{"formula": "rhombohedral Gd2Fe17", "sg": "R-3m", "xc": "DFT (r2SCAN)", "shortest Fe–Fe distance [Å]": 2.39, "closest Gd–Fe contact distance [Å]": 3.01}